Simulation summary

compound	symmetry	functional	net magnetization [μ_B/atom]	lab value
tetragonal SrScBi	I4/mmm, No. 139	r2SCAN+rVV10	0.3	-
orthorhombic Y5CoSb2	Pnma, No. 62	r2SCAN+rVV10	0.0	-
cubic ZrCoNiAl	F-43m, No. 216	DFT-r2SCAN	0.5	-
triclinic CsKFeBr4	P-1, No. 2	r2SCAN+U+rVV10	0.0	-
tetragonal Sr2NiPd4Ge3	P-4m2, No. 115	DFT-r2SCAN	0.0	-
orthorhombic WCoRu	Ima2, No. 46	DFT-r2SCAN	0.2	-
cubic Ba2Sr6Pt	Fm-3m, No. 225	DFT-r2SCAN	0.0	-
orthorhombic ScFe2Ge2	Pbcm, No. 57	DFT-r2SCAN	0.0	-
rhombohedral Nb2Fe3Ir	R-3m, No. 166	DFT-r2SCAN	0.0	-
orthorhombic Zn2MnBr6	Ibam, No. 72	r2SCAN+U+rVV10	0.0	-
K2U(BO3)2	R-3m	r2SCAN+U	0.2	-
tetragonal Pd2Pt	I4/mmm, No. 139	DFT-r2SCAN	0.4	-
triclinic C18H28FeN14O2Se2	P-1, No. 2	r2SCAN+rVV10	0.0	-
tetragonal TiCoCu	I4mm, No. 107	DFT-r2SCAN	0.2	-
orthorhombic La2FeNiGe4	Amm2, No. 38	DFT-r2SCAN	0.0	-
monoclinic Na3NiGa2O6	C2/m, No. 12	r2SCAN+U	0.0	-
Nb2Cr	I4/mmm	DFT-r2SCAN	0.1	-
rhombohedral NaAg2PuCl6	R-3, No. 148	r2SCAN+U	0.5	-
tetragonal Rh2PdPt9	P4/mmm, No. 123	DFT-r2SCAN	0.5	-
Na2CeNpN4	P2/m	DFT-r2SCAN	0.0	-
FeTe2O5Cl	P21/c	r2SCAN+U+rVV10	0.0	-
monoclinic CaCuP4O12	C2/c, No. 15	DFT-r2SCAN	0.0	-
trigonal Pa3TeBr7	P3m1, No. 156	r2SCAN+rVV10	0.5	-
cubic Ac2Pa2O7	Fd-3m, No. 227	DFT-r2SCAN	0.0	-
monoclinic NiCuAu4	C2/m, No. 12	DFT-r2SCAN	0.1	-
Ta6CrAl	Pm-3	DFT-r2SCAN	0.2	-
La4In3Ga	Pmm2	DFT-r2SCAN	0.1	-
BiMg2O4	Fd-3m	DFT-r2SCAN	0.0	-
rhombohedral Li(O2)4	R-3m, No. 166	DFT-r2SCAN	0.3	-
FeNi	C2/m	DFT-r2SCAN	1.7	Fe0.5Ni0.5 (alloy, Fm-3m): saturation moment per atom 1.56 μB (single crystal, 300 K, disordered, volume magnetization)
monoclinic CuAlCl5	C2/c, No. 15	r2SCAN+rVV10	0.0	-
ZrFeSi	P4/nmm	DFT-r2SCAN	0.8	-